r2SCAN predicts that a neutral vacant phosphorus site (Va_P) (site 1 of 2) in Al4P3Sb in #38 (32-atom cell) has a mean outward NN displacement Δr around the defect of -0.059 angstrom and a largest atomic shift in the host crystal of 0.794 angstrom. PBE gives a neutral titanium-on-nickel antisite defect (Ti_Ni) in NiTi2 in #225 (24-atom cell) a mean outward NN displacement Δr around the defect of 0.059 angstrom and a largest atomic shift in the host crystal of 0.059 angstrom. rev-vdW-DF2 predicts that a neutral vacant silicon site (Va_Si) in SiO2 in #140 (24-atom cell) has a mean outward NN displacement Δr around the defect of 0.067 angstrom and a largest atomic shift in the host crystal of 0.076 angstrom. PBEsol predicts that a neutral tin-on-germanium antisite defect (Sn_Ge) (site 1 of 2) in SnGeSiN4 in #6 (28-atom cell) has a mean outward NN displacement Δr around the defect of 0.139 angstrom and a largest atomic shift in the host crystal of 0.242 angstrom. r2SCAN predicts that a neutral vacant potassium site (Va_K) (4-fold site) in K3TaO8 in #121 (24-atom cell) has a mean outward NN displacement Δr around the defect of 0.018 angstrom and a largest atomic shift in the host crystal of 0.105 angstrom. PBE+D3(BJ) predicts that a neutral vacant tantalum site (Va_Ta) in TaNbS4 in #194 (36-atom cell) has a mean outward NN displacement Δr around the defect of -0.005 angstrom and a largest atomic shift in the host crystal of 0.125 angstrom. PBEsol predicts that a neutral Ru-on-Cu antisite in RuCuAl4 in R-3m (24-atom cell) has a mean outward NN displacement Δr around the defect of -0.009 angstrom and a largest atomic shift in the host crystal of 0.035 angstrom. PBEsol predicts that a neutral vacant nitrogen site (Va_N) (next to 2 In and 4 Ti) in Ti3InN4 in #221 (32-atom cell) has a mean outward NN displacement Δr around the defect of -0.072 angstrom and a largest atomic shift in the host crystal of 0.454 angstrom. r2SCAN gives a neutral vacant cobalt site (Va_Co) in LiMgPdSn-type VFeCoAl (32-atom cell) (remark: doubtful) a mean outward NN displacement Δr around the defect of -0.062 angstrom and a largest atomic shift in the host crystal of 0.069 angstrom. PBE predicts that a neutral vacant silicon site (Va_Si) (site 1 of 4) in SiGe in #6 (32-atom cell) has a mean outward NN displacement Δr around the defect of -0.198 angstrom and a largest atomic shift in the host crystal of 0.494 angstrom. r2SCAN predicts that a neutral vacant carbon site (Va_C) in HfNbCN in #160 (28-atom cell) has a mean outward NN displacement Δr around the defect of 0.091 angstrom and a largest atomic shift in the host crystal of 0.096 angstrom. PBE gives a neutral In-on-Ga antisite (site 2 of 4) in InGa4P4Sb in Cm (30-atom cell) a mean outward NN displacement Δr around the defect of 0.134 angstrom and a largest atomic shift in the host crystal of 0.137 angstrom. PBEsol predicts that a neutral Hf vacancy (site 1 of 2) in Hf3ZrO8 in P2/m (24-atom cell) has a mean outward NN displacement Δr around the defect of 0.192 angstrom and a largest atomic shift in the host crystal of 0.511 angstrom. PBEsol predicts that a neutral vacant selenium site (Va_Se) in BaSe in #139 (under -0.75% of biaxial strain in the (001) plane, 32-atom cell) has a mean outward NN displacement Δr around the defect of 0.062 angstrom and a largest atomic shift in the host crystal of 0.072 angstrom. PBE predicts that a neutral copper-on-antimony antisite defect (Cu_Sb) in cuprostibite (Cu2Sb) (24-atom cell) has a mean outward NN displacement Δr around the defect of -0.057 angstrom and a largest atomic shift in the host crystal of 0.135 angstrom. PBEsol predicts that a neutral vacant tungsten site (Va_W) in WTiSi2 in #25 (32-atom cell) has a mean outward NN displacement Δr around the defect of -0.041 angstrom and a largest atomic shift in the host crystal of 0.106 angstrom. r2SCAN predicts that a neutral vacant gallium site (Va_Ga) in AlGa2As3 in #8 (36-atom cell) has a mean outward NN displacement Δr around the defect of -0.120 angstrom and a largest atomic shift in the host crystal of 0.125 angstrom. PBE predicts that a neutral In-on-Al antisite (site 2 of 2) in InGaAl2Se6 in R3 (40-atom cell) has a mean outward NN displacement Δr around the defect of 0.139 angstrom and a largest atomic shift in the host crystal of 0.173 angstrom. r2SCAN gives a neutral vacant lead site (Va_Pb) in Ag5Pb2O6 in #162 (26-atom cell) a mean outward NN displacement Δr around the defect of 0.341 angstrom and a largest atomic shift in the host crystal of 0.353 angstrom. PBEsol predicts that a neutral O vacancy (site 5 of 9) in rhombohedral Ca3SiO5 in R3m (27-atom cell) has a mean outward NN displacement Δr around the defect of -0.165 angstrom and a largest atomic shift in the host crystal of 0.202 angstrom. PBE+D3(BJ) gives a neutral vacant selenium site (Va_Se) (6-fold site) in laitakarite (Bi4Se3) (under +0.8% of biaxial strain in the (0001) plane, 28-atom cell) a mean outward NN displacement Δr around the defect of -0.107 angstrom and a largest atomic shift in the host crystal of 0.142 angstrom. PBE predicts that a neutral vacant phosphorus site (Va_P) (next to 3 Nb and 3 Ta) in TaNb2P3 in #187 (24-atom cell) has a mean outward NN displacement Δr around the defect of 0.011 angstrom and a largest atomic shift in the host crystal of 0.050 angstrom. rev-vdW-DF2 gives a neutral vacant tellurium site (Va_Te) (site 3 of 3) in WMoSeTe3 in #156 (24-atom cell) a mean outward NN displacement Δr around the defect of -0.198 angstrom and a largest atomic shift in the host crystal of 0.251 angstrom. PBE gives a neutral phosphorus-on-boron antisite defect (P_B) (site 2 of 2) in Ga4B2P5Sb in #156 (36-atom cell) a mean outward NN displacement Δr around the defect of 0.029 angstrom and a largest atomic shift in the host crystal of 0.339 angstrom. PBEsol predicts that a neutral vacant boron site (Va_B) (3-fold site) in BaB2S4 in #9 (28-atom cell) has a mean outward NN displacement Δr around the defect of -0.211 angstrom and a largest atomic shift in the host crystal of 1.056 angstrom. PBEsol gives a neutral vacant silicon site (Va_Si) in MgSiN2 in #156 (36-atom cell) (remark: doubtful: the result may have an error that comes from the set-up or the analysis) a mean outward NN displacement Δr around the defect of -0.151 angstrom. PBE+D3(BJ) predicts that a neutral vacant tungsten site (Va_W) (next to 6 S) in W2S3Se in #156 (under +1% of biaxial strain in the (0001) plane, 24-atom cell) has a mean outward NN displacement Δr around the defect of 0.025 angstrom and a largest atomic shift in the host crystal of 0.083 angstrom. PBE predicts that a neutral vacant oxygen site (Va_O) in Cs2HgO2 in #139 (under -2% of biaxial strain in the (001) plane, 25-atom cell) has a mean outward NN displacement Δr around the defect of -0.082 angstrom and a largest atomic shift in the host crystal of 0.168 angstrom. r2SCAN gives a neutral vacant selenium site (Va_Se) (site 5 of 5) in Cd6Se5Te in #1 (24-atom cell) a mean outward NN displacement Δr around the defect of -0.240 angstrom and a largest atomic shift in the host crystal of 1.224 angstrom. PBEsol predicts that a neutral arsenic-on-phosphorus antisite defect (As_P) in In2PAs in #156 (36-atom cell) has a mean outward NN displacement Δr around the defect of 0.062 angstrom and a largest atomic shift in the host crystal of 0.075 angstrom. PBE predicts that a neutral vacant nitrogen site (Va_N) (site 2 of 4) in alpha-Si3N4 in #159 (28-atom cell) has a mean outward NN displacement Δr around the defect of -0.067 angstrom and a largest atomic shift in the host crystal of 0.073 angstrom. PBE predicts that a neutral vacant gallium site (Va_Ga) (next to 4 N) in Ga2Al2N3As in #156 (32-atom cell) has a mean outward NN displacement Δr around the defect of 0.006 angstrom and a largest atomic shift in the host crystal of 0.799 angstrom.